Formula & Symmetry & System & Method & Remark & Result \\
\hline
a-Si3N4 slab terminated by NH2 (4.3 nm⁻²) and NH (4.3 nm⁻²) & - & reaction [C2H3O2]* + HfCp(OMe)3 → OMe* + [C2H3O2]Hf(C5H5)(OMe)2 (HfCp(OMe)3 = (cyclopentadienyl)trimethoxohafnium) at a full inhibitor layer of acetic acid (bound by AcOH + NH2* → C2H3O2* + NH3; 4.3 per nm²), less one molecule per cell,, 1.16 nm² cell & r2SCAN+rVV10 & one patch of a glass that a learned potential made; the slab has a lower form & shorter active Hf-O distance in the transition state 2.08 Å; longer reacting Hf-O distance at the transition state 2.65 Å; shorter active O-Si distance in the transition state 1.77 Å; longer reacting O-Si distance at the transition state 2.47 Å \\
rutile TiO2 with 1 Ga for Ti and 1 Ta for Ti in 8 formula units & - & lowest arrangement found, stress-free, space group Cm, the ideal rutile cell's axes a ≤ b, single domain at 0 K and fixed strain & r2SCAN+rVV10 with PBEsol's Born charges and ε∞ & this method missed its lab check; seems to include a switch that may be irreversible; the cell is polar, so this may be a frozen ferroelectric's response; undoped rutile TiO2 comes out much too soft & secant permittivity along b between ±1 MV/cm 178; induced polarization along b at 1 MV/cm (stiffer sense) 11.88 μC/cm²; b-axis energy storage density (ESD) at 1 MV/cm in the stiffer sense 5.73 J/cm³; electric-field-induced polarisation under 1 MV/cm in the more polarisable sense of the b axis 19.48 μC/cm²; stored energy density U under an electric field of 1 MV/cm in the more polarizable sense along b 6.30 J/cm³ \\
reaction 3 Ir(CH2CHCH2)3(g) + 5 SiH3N(CH3)2(g) → Ir3Si5(s) + 32/3 CH3CHCH2(g) + 5 HCN(g) + 21/2 H2(g) & - & - & r2SCAN+rVV10//rev-vdW-DF2 & this method missed its lab check, putting depositions too far uphill & ΔEel for the reaction 0.82 eV; ΔrG at 200 °C, pi = 1 bar for every gas -13.43 eV; ΔrG at 300 °C, pi = 1 bar for every gas -16.04 eV; ΔrG at 400 °C, pi = 1 bar for every gas -18.65 eV \\
polar orthorhombic (Pca21) ZrO2 with Sc on 6.25% of the cation sites, compensating vacancies on 1.56% of the O sites and uncompensated vacancies on 1.56% of the O sites & - & stress-free, one quasi-random Zr30Sc2O62 cell, uniform polarization reversal through the tetragonal structure & PBEsol & not checked against measurements & energy barrier for polarization reversal 36.4 meV per formula unit; energy of the switched state relative to the initial state, with the dopant sites unchanged 11.0 meV per formula unit; c-axis spontaneous polarization, half the polarization change on switching 50.6 μC/cm² \\
gaseous ZnMe(iPr) & - & name: isopropyl(methyl)zinc & ωB97X-D3(BJ) & - & stockholder (Hirshfeld) charge on Zn 0.48 e; Hirshfeld charge on the CH₃ ligand -0.24 e; q_Hirshfeld(iPr) -0.24 e \\
cubic diamond (carbon) & - & substitutional Y atom, charge -1, no free-carrier scattering & HSE06 (partly with r2SCAN force constants) + T-matrix and Boltzmann transport & the same calculation in r2SCAN missed its lab check on dopants that give free carriers; from a small supercell, whose images affect the defect strongly & number density of defects degrading the 300 K lattice thermal conductivity by 10% 1e+18 cm^-3; number density of defects degrading the 300 K lattice thermal conductivity by 50% 1.4e+19 cm^-3 \\
gas-phase reaction InH2(NCO) → InH + HNCO & - & - & transition-state theory on PBE0-D3(BJ) & not checked against measurements & log10 of the first-order rate coefficient at the high-pressure limit, in s⁻¹, at 200 °C -7.2; log10 of the first-order rate coefficient at the high-pressure limit, in s⁻¹, at 300 °C -3.5; log10 of the first-order rate coefficient at the high-pressure limit, in s⁻¹, at 400 °C -1.0 \\
Ru2CaGe2 & I4/mmm, #139 & r2SCAN structure & HSE06 + Boltzmann transport with a constant mean free path & the same calculation in r2SCAN missed its lab check; so anisotropic that a polycrystal's value can lie far from the mean & 295 K ordinary Hall coeff. (low field, B along a, − for electrons, + for holes) -16.3 ×10⁻¹⁰ m³/C; low-field ordinary RH (295 K, H ∥ c) 4.67 ×10⁻¹⁰ m³/C; directional mean of the ordinary Hall coefficient for ωcτ ≪ 1 at 295 K (RH < 0 for electrons) -9.34 ×10⁻¹⁰ m³/C \\
a-InGaZnO4 (low density, 5.53 g/cc) & - & In atom (with a share of the trapped electrons; neighbours O at 2.13, 2.14 and 2.53 Å; nearest metal Ga at 2.77 Å; 3.12 Å from the defect) at interstitial H (charge -1; as a hydroxyl; nearest metals Ga at 2.4 Å, Zn at 2.5 Å, In at 3.1 Å, Ga at 3.4 Å and Zn at 3.6 Å) & LAK ΔSCF on r2SCAN geometries & not checked against measurements; a learned potential made the glass; metals trap two of the electrons, and in HSE06 such forms are almost never as stable as charge +1; includes a lasting rearrangement of the glass; without the cell's charged background, about 0.2 eV higher per unit of positive charge & In 3d binding energy relative to the average for indium in the defect-free film -0.11 eV \\
gas-phase dissociative ionization e⁻ + i-C3F7OCH3 → CH3OC(CF3)2⁺ + F + 2 e⁻ & - & parent molecule: heptafluoroisopropyl methyl ether & PBE0-D3(BJ)//ωB97X-D3(BJ) & - & thermodynamic threshold energy at 0 K 12.74 eV \\
gas-phase dissociative ionization e⁻ + HfMe(NMe2) → HfMe⁺ + NMe2 + 2 e⁻ & - & - & CCSD(T)//ωB97X-D3(BJ) & not checked against measurements; the spin-orbit correction may lower a closed shell slightly too much & thermodynamic threshold energy at 0 K 10.57 eV \\
free pair of neutral titanium and lutetium atoms & - & lowest electronic state found, relative to the separate atoms & scalar-relativistic CCSD(T) & not checked against measurements & two-body interaction energy at 1.8 Å separation 3.013 eV; two-body interaction energy at 2.2 Å separation 0.015 eV \\
zincblende gallium(III) phosphide & F-43m, #216 & Si incorporated on the Ga sublattice & DD-RSH-CAM & this method missed its lab check & q_max (stable charge states) 1 e; lowest charge state that is stable 0.00 e \\
freestanding (001)-oriented Hf0.5Zr0.5O2 thin film 6 cation layers thick, cut from the ferroelectric orthorhombic Pca2_1 phase & - & polar axis c, Hf and Zr in alternate planes, at +1.5% biaxial strain, with 1 × (OH⁻ added on the positive face and H⁺ added on the negative face) per 27 Å² cell & PBEsol on r2SCAN+rVV10 geometries & not checked against measurements; rough, as the bare film leaves this phase & ΔE per surface charge pair added by H2O uptake, vs. the bare slab (negative if favorable) -0.904 eV \\
non-crystalline In–Ga–Zn oxide with [In]:[Ga]:[Zn] = 1:2:1 & - & O atom (bonded to 3 Ga at 1.86 to 1.91 Å), defect-free, quenched sample 4 & r2SCAN with semicore states & such values missed their lab check; a learned potential made the glass & nuclear quadrupole coupling constant C_Q of ¹⁷O 6.13 MHz \\
gas-phase dissociation B(SiMe3)Cl2 → B(SiMe3)Cl + Cl & - & - & PBE0-D3(BJ)//ωB97X-D3(BJ) & not checked against measurements & D_0 5.05 eV \\
amorphous Al2O3 & - & reaction Al-O + HF → Al-F + H-O of one molecule with one Al-O bond, at one 1.74 Å bond picked as typical, with the attacked Al bonded to 4 O, and the leaving O to 3 Al at angles of 114° and 116° to the bond & PBE0-D3(BJ) on r2SCAN+rVV10 geometries & a learned potential made the glass; the molecule splits at another bond first; the attacked bond doesn't fully break & calculated Γ-point electronic gap of the cell in the reaction's final state 6.31 eV \\
an isolated pair of neutral Xe and Re atoms & - & lowest electronic state found, relative to the separate atoms & scalar-relativistic r2SCAN & not checked against measurements; lacks spin-orbit coupling, which matters here & two-body interaction energy at 3.25 Å separation 0.154 eV; two-body interaction energy at 3.5 Å separation 0.075 eV; two-body interaction energy at 3.75 Å separation 0.032 eV \\
Hf0.5Zr0.5O2 in the polar orthorhombic Pca2_1 phase & - & (111) film at -3% biaxial strain, one quasi-random Hf16Zr16O64 cell, single domain, axis 1 the long one and 3 along the polarization as counted from fluorite & PBEsol & not checked against measurements & stress-form piezoelectric constant (e33) -2.24 C m⁻²; stress-form piezoelectric constant (e31) -1.09 C m⁻²; stress-form piezoelectric constant (e32) -1.84 C m⁻²; stress-form piezoelectric constant (e15) -0.13 C m⁻²; stress-form piezoelectric constant (e24) 0.82 C m⁻² \\
aqueous-phase complex formation equilibrium [Fe(H2O)6]³⁺ + C6H4N3⁻ ⇄ [Fe(C6H5N3)(OH)(H2O)4]²⁺ + H2O & - & ligand, in any protonation state: benzotriazole & LC-ωPBE-D3(BJ)/SMD//B3LYP-D4 with no outer waters & the same calculation in ωB97M-V/SMD missed its lab check; the method's mean absolute error on like measurements is 8.8 log units & log10 of the association constant at 25 °C 22.4 \\
AuLuSi & P-6m2, #187 & r2SCAN structure & LAK + Boltzmann transport with a constant mean free path & the same calculation in r2SCAN missed its lab check; the mean Hall coefficient's sign depends on the scattering that is assumed & 295 K ordinary Hall coeff. (low field, B along a, − for electrons, + for holes) -30.9 ×10⁻¹⁰ m³/C; low-field ordinary RH (295 K, H ∥ c) 18.2 ×10⁻¹⁰ m³/C; directional mean of the ordinary Hall coefficient for ωcτ ≪ 1 at 295 K (RH < 0 for electrons) -14.5 ×10⁻¹⁰ m³/C \\
La2Si2O7 glass & - & reaction Si-O + H2O → Si-OH + H-O of one molecule with one Si-O bond, at one 1.59 Å bond picked as typical, with the attacked Si bonded to 4 O, and the leaving O to 1 Si and 2 La at angles of 95° and 119° to the bond & r2SCAN+rVV10 & barely checked against measurements; a learned potential made the glass; other bonds change too; probably about 0.2 eV too low, to judge by coupled cluster on molecules; the search is unsure in glasses with a metal; the attacked bond doesn't fully break & transition-state energy relative to the gas-phase molecule and pristine glass 1.05 eV; energy barrier relative to the most stable pre-reaction complex at the bond 0.93 eV \\
additional H adatom on Ru(0001) already carrying 5.0 H atoms/nm² & - & 1.59 nm² cell & RPBE//rev-vdW-DF2 & the same calculation in rev-vdW-DF2 missed its lab check on clean surfaces & formation energy relative to H2(g) -0.44 eV \\
amorphous GaF3 & - & reaction Ga* + F* + Hacac(g) → Ga(acac)* + HF(g) at a top Ga atom (originally bonded to 5 F), 1.39 nm² cell & r2SCAN+rVV10 & not checked against measurements; one site of one small amorphous model & ligand uptake energy (negative = exothermic) -0.98 eV \\
non-crystalline In–Ga–Zn oxide with [In]:[Ga]:[Zn] = 2:2:1 & - & In atom (bonded to 6 O at 2.09 to 2.27 Å), defect-free, quenched sample 5 & r²SCAN & such values missed their lab check, which had only other elements; a learned potential made the glass & ¹¹⁵In quadrupole coupling C_Q (eQV_zz/h) 157 MHz; EFG asymmetry parameter η 0.51 \\
Si42C10O64 model of amorphous silicon oxycarbide containing 9 at.% carbon and no hydrogen & - & one CO2 molecule & rev-vdW-DF2 on r2SCAN+rVV10 geometries & not checked against measurements; the glass is a bond-switching model; for the intact gas, which may also react with the glass & solution energy at the most stable site (relative to the free gas, negative if bound, median of 5 cells) -0.46 eV \\
one H2 molecule on free-standing monolayer h-BN with a single N vacancy & - & the relaxed defect's two sides differ, and one is called the upper & HSE06-D3(BJ) on r2SCAN+rVV10 geometries & r2SCAN+rVV10 missed its lab check on the few such cases measured; one such state, which may not be the lowest & energy relative to the free gas (dissociated and chemisorbed) -1.65 eV \\
dimolybdenum nitride & I4_1/amd, #141 & Al randomly substituted for Mo, 3.1 per 100 lattice sites, or 5% of the Mo sites & r2SCAN on PBEsol geometries & the perfect host distorts too; even the perfect host changes shape in PBEsol, so it may not keep this structure & rough proportion of the projected density of states (PDOS) at the Fermi energy due to molybdenum 94 %; rough proportion of the projected density of states (PDOS) at the Fermi energy due to nitrogen 6 %; rough proportion of the projected density of states (PDOS) at the Fermi energy due to aluminum 0.0 % \\
gas-phase dissociative ionization e⁻ + W(NtBu)2 → W(NtBu) + NtBu⁺ (rearranged) + 2 e⁻ & - & - & r2SCAN-D4//ωB97X-D3(BJ) & not checked against measurements & thermodynamic threshold energy at 0 K 11.42 eV \\
monoclinic (P21/c) ZrO2 with Al on 12.5% of the cation sites and compensating vacancies on 3.12% of the O sites & - & stress-free, one quasi-random Zr28Al4O62 cell & r²SCAN & not checked against measurements & pseudocubic short-axis length 5.088 Å; intermediate-length cell edge in the pseudocubic setting 5.191 Å; longest pseudocubic lattice parameter 5.281 Å \\
zinc blende GaN with Lu on 8.33% of the cation sites & - & stress-free, one quasi-random Ga44Lu4N48 cell & PBEsol & not checked against measurements & relative energy with respect to the wurtzite phase 20.2 meV per formula unit \\
Al(CH3)3 adsorbed on Al-terminated θ-CuAl2(001) & - & - & rev-vdW-DF2 & this method missed its lab check on binding energies & ΔG of adsorption at 200 °C and a pressure of 10 Pa, harmonic adsorbate model 0.32 eV; ΔG of adsorption at 300 °C and a pressure of 10 Pa, harmonic adsorbate model 0.58 eV; ΔG of adsorption at 400 °C and a pressure of 10 Pa, harmonic adsorbate model 0.84 eV \\